Relaxed structures from a DFT study of a Si vacancy near the interface of SiO2 on 4H-SiC(1-100)

They can include metastable forms and reference structures, such as a clean host or a free molecule. Learned potentials proposed many of the starting structures, and made any amorphous part.

A periodic cell (C160H8O138Si223, charge -1, net moment 3 μB), relaxed in HSE06:
529
Lattice="12.3112 10.0772 0 -12.3112 10.0772 0 -0.1149 0.7693 25.09" pbc="T T T"
Si -4.682 5.168 0.201
Si 4.533 5.28 0.186
C -4.54 7.073 0.21
C 7.77 7.073 0.206
C -7.695 7.193 0.161
C 4.612 7.194 0.165
H -9.265 10.031 0.184
H 3.044 10.028 0.188
Si -4.681 15.244 0.198
Si 4.533 15.356 0.184
C 1.498 17.261 0.249
Si 1.485 5.294 0.331
C 1.497 7.184 0.254
Si 1.485 15.371 0.328
Si -1.557 5.145 0.371
C -1.563 7.037 0.381
Si -1.558 15.222 0.368
C -1.563 17.114 0.375
Si 3.034 2.786 1.133
C -3.155 4.541 1.142
Si -9.245 7.763 1.138
Si -6.138 7.77 1.066
Si 3.064 7.762 1.145
Si 6.172 7.77 1.065
Si 3.032 12.862 1.133
C -3.155 14.618 1.14
C -6.231 14.654 1.061
C 6.08 14.654 1.061
Si -0.01 2.648 1.173
Si -3.121 2.696 1.242
C -0.005 4.536 1.187
C 3.041 4.679 1.195
Si -3.091 7.756 1.214
Si -0.025 7.759 1.198
Si 9.22 7.756 1.209
C -9.259 9.631 1.207
C -0.07 9.637 1.21
C 3.051 9.63 1.211
C -6.136 9.654 1.175
C -3.113 9.652 1.198
C 6.175 9.654 1.174
C 9.198 9.653 1.194
Si -0.01 12.726 1.173
Si -6.208 12.769 1.153
Si -3.12 12.774 1.242
Si 6.102 12.768 1.152
C -0.005 14.612 1.185
C 3.041 14.755 1.193
Si -0.025 17.837 1.193
C -0.07 19.716 1.206
C 1.537 2.088 2.037
Si -7.712 10.28 2.035
Si 4.6 10.28 2.036
C -7.755 12.179 2.012
C 1.536 12.163 2.039
C 4.556 12.179 2.012
C -1.562 2.081 2.081
Si -10.804 10.272 2.052
Si -4.64 10.267 2.105
Si -1.582 10.263 2.111
Si 1.507 10.271 2.055
Si 7.671 10.267 2.103
Si 10.729 10.263 2.109
C -4.672 12.162 2.079
C -1.562 12.157 2.082
C 7.638 12.163 2.077
Si -6.197 5.217 2.884
Si -3.127 5.211 2.927
Si 6.117 5.217 2.885
C -6.156 7.116 2.86
C 3.06 7.138 2.929
C 6.153 7.116 2.856
Si -3.126 15.289 2.926
C -0.02 17.178 2.945
C 3.064 17.215 2.918
Si -0.022 5.2 2.96
Si 3.052 5.251 2.96
C -3.098 7.107 2.959
C -0.02 7.1 2.953
Si -0.023 15.278 2.958
Si 3.05 15.328 2.957
C -3.099 17.185 2.952
Si -1.565 2.702 3.842
Si 1.519 2.706 3.822
C -4.664 4.594 3.807
C -1.579 4.59 3.822
C 1.518 4.596 3.848
C 4.592 4.6 3.812
Si -4.643 7.734 3.82
Si -1.558 7.73 3.846
Si 1.519 7.746 3.833
Si 7.668 7.735 3.815
Si -7.702 7.752 3.79
Si 4.611 7.751 3.793
C -10.805 9.636 3.824
C -7.71 9.64 3.811
C 1.506 9.634 3.83
C 4.602 9.64 3.813
Si -7.735 12.787 3.806
Si -4.654 12.784 3.838
Si -1.565 12.781 3.843
Si 1.518 12.784 3.823
Si 4.575 12.786 3.805
Si 7.656 12.782 3.837
C -4.662 14.67 3.808
C -1.579 14.667 3.82
C 1.516 14.673 3.846
C 4.59 14.677 3.81
Si -1.559 17.807 3.842
Si 1.522 17.824 3.822
C -4.638 9.622 3.856
C -1.57 9.618 3.862
C 7.674 9.624 3.852
C 10.741 9.621 3.859
Si -0.026 0.184 4.727
C -0.023 2.082 4.709
Si -9.26 10.26 4.705
Si -6.183 10.264 4.715
Si -3.103 10.257 4.741
Si -0.026 10.26 4.728
Si 3.053 10.261 4.705
Si 6.131 10.262 4.717
Si 9.209 10.258 4.742
C -9.262 12.157 4.702
C -6.194 12.157 4.694
C -3.106 12.152 4.72
C -0.025 12.155 4.711
C 3.048 12.157 4.702
C 6.116 12.157 4.694
C 9.204 12.156 4.717
Si -4.651 5.225 5.591
Si -1.572 5.223 5.602
Si 1.51 5.226 5.622
Si 4.595 5.228 5.59
C -7.709 7.123 5.574
C -4.641 7.117 5.593
C -1.562 7.113 5.614
C 1.515 7.12 5.612
C 4.603 7.124 5.577
C 7.669 7.12 5.579
Si -4.643 15.307 5.595
Si -1.572 15.302 5.604
Si 1.503 15.307 5.622
Si 4.588 15.304 5.589
C -1.562 17.191 5.603
C 1.521 17.2 5.589
Si -0.035 2.705 6.485
C -3.106 4.594 6.481
C -0.039 4.596 6.497
C 3.056 4.595 6.496
Si -6.176 7.744 6.475
Si -3.102 7.741 6.494
Si -0.029 7.74 6.506
Si 3.063 7.74 6.485
Si 6.144 7.742 6.482
C -9.263 9.63 6.48
C -6.178 9.631 6.483
C -3.096 9.629 6.507
C -0.028 9.627 6.499
C 3.049 9.629 6.481
C 6.136 9.631 6.485
C 9.217 9.633 6.502
Si -9.268 12.781 6.474
Si -6.183 12.783 6.463
Si -3.099 12.782 6.494
Si -0.035 12.783 6.484
Si 3.043 12.784 6.474
Si 6.128 12.779 6.463
Si 9.213 12.78 6.493
C -6.186 14.67 6.468
C -3.101 14.661 6.481
C -0.044 14.663 6.495
C 3.052 14.674 6.496
C 6.121 14.668 6.465
Si -3.092 17.824 6.497
Si -0.033 17.824 6.497
Si 3.057 17.816 6.485
C -0.026 19.71 6.492
C -7.721 12.154 7.325
C 4.589 12.153 7.324
C -1.559 2.092 7.384
C 1.498 2.079 7.356
Si 10.755 10.249 7.403
Si -10.807 10.258 7.378
Si -7.722 10.258 7.355
Si -4.638 10.263 7.372
Si -1.558 10.265 7.398
Si 1.509 10.261 7.375
Si 4.593 10.258 7.355
Si 7.68 10.258 7.378
C -4.645 12.154 7.352
C -1.559 12.162 7.397
C 1.497 12.153 7.355
C 7.666 12.155 7.352
C -6.161 7.115 8.242
Si -6.181 15.305 8.238
Si 6.122 15.3 8.233
C -3.234 17.141 8.189
C 0.114 17.14 8.186
Si -3.1 5.223 8.263
Si -0.051 5.22 8.282
Si 3.056 5.222 8.282
C -3.098 7.117 8.267
C -0.039 7.114 8.287
C 3.058 7.116 8.269
C 6.138 7.118 8.252
Si -3.097 15.312 8.266
Si -0.053 15.312 8.282
Si 3.048 15.304 8.284
C 3.078 17.197 8.271
Si 1.488 2.695 9.126
C -4.656 4.593 9.091
C 1.491 4.587 9.145
Si -7.684 7.73 9.14
Si -4.633 7.745 9.148
Si 4.619 7.73 9.141
C -7.711 9.614 9.12
C -4.628 9.63 9.141
C 4.595 9.614 9.119
C 7.68 9.633 9.148
Si -7.716 12.781 9.077
Si -4.647 12.784 9.121
Si 1.486 12.774 9.125
Si 4.592 12.781 9.076
Si 7.666 12.78 9.12
C -4.654 14.662 9.098
C 1.489 14.655 9.149
Si -1.559 2.691 9.184
C -1.584 4.596 9.208
C 4.61 4.592 9.164
Si -1.58 7.745 9.182
Si 1.511 7.74 9.15
Si 7.692 7.752 9.169
C -10.802 9.632 9.155
C -1.553 9.633 9.174
C 1.5 9.626 9.152
C 10.765 9.785 9.179
Si -1.557 12.796 9.186
C -1.581 14.69 9.215
C 4.608 14.67 9.162
Si 1.509 17.826 9.152
C -9.255 12.122 9.905
C 3.052 12.118 9.904
C 6.107 12.146 9.95
Si -9.25 10.224 10.004
Si 3.06 10.224 10.002
Si -6.181 10.261 9.987
Si -3.093 10.273 10.04
Si 6.13 10.263 9.986
C -6.201 12.142 9.952
C -3.114 12.153 10.015
C 9.187 12.156 10.022
C -0.002 2.103 10.109
Si 9.223 10.249 10.051
Si -0.023 10.269 10.081
C -0.014 12.171 10.106
Si -0.022 20.334 10.083
Si -4.663 5.231 10.836
Si -4.662 15.31 10.84
Si 1.478 5.231 10.911
C -7.645 7.111 10.926
C -4.631 7.131 10.931
C 1.513 7.122 10.926
C 4.657 7.111 10.926
Si 1.476 15.312 10.909
C 1.518 17.201 10.922
Si 4.647 5.218 10.974
Si -1.597 5.251 11.011
C -1.603 7.146 10.988
C 7.668 7.13 10.952
Si -1.604 15.333 11.026
Si 4.646 15.295 10.971
C -1.623 17.157 11.238
Si -9.278 12.773 11.6
Si 3.034 12.774 11.598
C 3.03 4.584 11.734
Si -6.245 12.75 11.701
Si 6.067 12.753 11.698
C 3.033 14.66 11.731
C -3.194 4.563 11.777
Si 3.104 7.692 11.765
Si -6.137 7.802 11.823
Si -0.034 7.757 11.802
Si 6.161 7.806 11.83
C -9.237 9.565 11.789
C 3.071 9.564 11.784
C -6.173 9.675 11.753
C -3.091 9.693 11.83
C 6.133 9.68 11.751
Si -3.107 12.755 11.786
Si 9.206 12.761 11.784
C -6.108 14.621 11.846
C -3.2 14.622 11.776
C 6.206 14.626 11.845
Si -0.025 17.843 11.808
Si 3.104 17.767 11.765
Si -0.013 2.749 11.915
C -0.049 4.647 11.923
Si -3.139 7.817 11.865
C -0.02 9.621 11.878
C 9.21 9.693 11.851
Si -0.011 12.829 11.921
C -0.042 14.719 11.93
Si -3.162 17.891 11.914
C -0.016 19.706 11.884
C 1.615 2.051 12.647
Si -7.721 10.277 12.639
Si 4.589 10.279 12.635
C 1.616 12.121 12.645
C -7.798 12.167 12.579
C -4.712 12.192 12.628
C 4.514 12.167 12.574
C 7.599 12.204 12.627
C -1.577 2.086 12.704
Si -10.744 10.222 12.682
Si 1.57 10.218 12.678
Si -4.665 10.33 12.66
Si 7.64 10.338 12.665
C -1.577 12.159 12.706
Si -1.55 10.29 12.781
Si 10.758 10.289 12.782
O -3.619 4.945 13.13
O -3.62 15.019 13.129
O 3.266 6.921 13.22
O 3.279 16.99 13.219
O -0.08 7.098 13.304
O 0.032 17.196 13.33
Si 2.979 5.331 13.435
Si 2.99 15.4 13.434
O -5.924 7.504 13.453
O 6.326 7.529 13.47
O -3.34 7.567 13.497
Si -5.158 14.521 13.502
Si 7.152 14.525 13.504
O -3.41 17.665 13.55
Si 0.076 5.504 13.605
Si 0.103 15.593 13.61
H -1.644 2.476 13.728
H -1.647 12.549 13.73
O 2.122 2.526 13.928
O 2.128 12.587 13.927
O -4.997 12.91 13.864
O 7.308 12.916 13.865
H -7.676 9.829 14.046
H 4.619 9.834 14.042
Si 3.766 12.849 14.105
Si -8.551 12.856 14.108
O 1.556 5.244 14.182
O -10.581 9.727 14.22
O -4.701 9.726 14.176
O 1.728 9.711 14.21
O 7.556 9.757 14.19
O 1.576 15.287 14.192
O 3.991 4.404 14.313
Si -4.653 8.101 14.322
Si 7.59 8.131 14.348
O 4.01 14.472 14.305
O -1.49 9.829 14.357
O 10.817 9.844 14.365
O -5.668 5.124 14.846
O -0.923 5.091 14.807
O -5.692 15.194 14.835
O -0.909 15.201 14.812
O -8.116 12.168 15.478
O 4.196 12.162 15.477
O 2.791 7.745 15.748
Si 1.766 9.007 15.657
O 2.778 17.822 15.745
Si 1.751 19.085 15.658
O -4.648 7.833 15.918
O 7.594 7.863 15.945
Si -1.122 9.428 15.884
Si -1.143 19.5 15.889
O 0.24 8.543 15.964
O 0.225 18.623 15.967
Si -0.974 4.682 16.368
O -7.242 6.414 16.443
Si -0.96 14.785 16.37
Si -6.203 15.239 16.36
Si 6.106 15.245 16.362
O -1.293 3.098 16.455
O 5.075 6.409 16.459
O -1.281 13.2 16.453
O -2.348 8.696 16.609
O -2.38 18.761 16.592
O -10.028 10.099 16.748
O 2.295 10.105 16.739
Si -8.329 7.53 16.82
Si 3.99 7.53 16.829
O -0.799 10.72 16.779
O 11.483 10.697 16.816
Si -8.111 12.92 16.909
Si 4.205 12.919 16.905
O 5.49 13.869 16.944
O -6.826 13.871 16.956
O 2.954 3.851 17.105
O 0.448 4.923 17.143
O -2.186 5.446 17.096
O -7.687 9.027 17.076
O 4.631 9.026 17.084
O 2.964 13.933 17.104
O 0.464 15.019 17.146
O -2.165 15.545 17.113
Si -3.8 8.362 17.231
Si 8.482 8.369 17.235
O -4.869 15.341 17.215
O -4.894 5.283 17.25
Si -0.622 2.038 17.473
Si -0.611 12.13 17.462
O 0.93 2.42 17.71
Si -8.716 10.152 17.704
Si 3.602 10.155 17.705
O 0.937 12.513 17.714
Si 1.529 3.919 17.84
Si 1.541 14.011 17.841
O -8.122 11.647 17.916
O 4.195 11.65 17.917
Si -3.52 5.538 18.003
O -4.528 9.643 17.965
O 7.773 9.655 17.979
Si -3.516 15.62 17.997
O 3.264 7.115 18.222
O 3.265 17.189 18.216
O -3.634 7.148 18.328
O -3.66 17.226 18.326
O -1.274 2.163 18.938
O -1.274 12.226 18.924
O -3.447 4.376 19.15
O -3.451 14.455 19.143
O -9.105 9.605 19.18
O 3.2 9.61 19.178
O 1.803 4.324 19.378
O 1.817 14.413 19.379
Si -4.3 10.213 19.501
Si 8.011 10.217 19.514
Si -8.969 8.028 19.55
Si 3.34 8.035 19.554
O -2.731 9.8 19.643
O 9.581 9.806 19.645
O -4.431 11.873 19.781
O 7.878 11.877 19.795
O -7.496 7.779 20.151
O 4.815 7.79 20.154
Si -3.767 13.342 20.309
Si 8.545 13.342 20.319
O -0.611 8.187 20.366
O -0.61 18.265 20.363
Si -1.038 2.185 20.538
O 2.085 7.644 20.464
O -5.308 9.327 20.468
O 7.006 9.328 20.483
Si -1.037 12.26 20.524
O 2.086 17.715 20.459
Si -1.642 9.394 20.761
Si -1.641 19.471 20.76
Si 1.206 4.353 20.878
Si 1.208 14.432 20.874
O 0.186 3.109 21.029
O 0.188 13.186 21.009
O -2.416 2.816 21.095
O 0.407 5.761 21.052
Si 0.621 7.369 21.075
Si -6.207 8.081 21.071
Si 6.104 8.081 21.078
O -0.789 10.746 21.051
O 11.524 10.746 21.055
O -2.414 12.893 21.081
O 0.405 15.837 21.052
Si 0.621 17.444 21.072
O -5.381 6.693 21.254
O 6.925 6.689 21.254
O -4.538 14.272 21.433
O 7.774 14.276 21.438
O 2.431 4.159 21.954
O -2.627 8.982 21.965
O 9.684 8.979 21.961
O 2.429 14.232 21.954
Si -4.517 5.661 22.173
Si -4.518 15.734 22.169
O -3.076 6.436 22.359
O -3.078 16.511 22.353
O -6.828 8.362 22.528
O 5.481 8.355 22.536
O 0.637 7.905 22.585
O 0.639 17.984 22.58
Si -2.934 7.895 23.085
O -9.371 8.985 23.138
O 2.938 8.984 23.14
Si -2.936 17.97 23.081
Si 2.742 4.516 23.504
Si 2.741 14.591 23.503
Si -7.833 8.939 23.628
Si 4.475 8.938 23.632
O -4.996 5.478 23.723
Si 1.41 8.797 23.665
O -11.547 10.306 23.701
O 0.763 10.304 23.704
O -4.995 15.551 23.721
Si 1.411 18.876 23.662
O 4.091 5.425 23.766
O -7.336 10.499 23.757
O 4.974 10.498 23.756
O 4.091 15.499 23.764
O 1.459 5.426 23.921
O -4.306 8.239 23.927
O 8.004 8.237 23.921
O -1.816 10.947 23.916
O 10.495 10.949 23.913
O -4.659 10.978 23.883
O 7.651 10.98 23.881
O 1.458 15.503 23.919
H -1.622 5.502 24.049
H -1.623 15.578 24.047
O -1.661 8.115 24.066
O -1.662 18.189 24.06
Si -0.328 1.039 24.584
O 2.861 3.27 24.575
Si -0.328 11.115 24.587
Si -6.132 11.197 24.576
Si 6.178 11.197 24.575
Si -3.238 11.285 24.626
Si 9.073 11.286 24.624
O 2.859 13.345 24.575
O -0.09 2.655 24.783
O -0.09 12.73 24.784
O -6.345 12.803 24.764
O 5.964 12.804 24.763
O -3.227 12.904 24.832
O 9.084 12.906 24.83
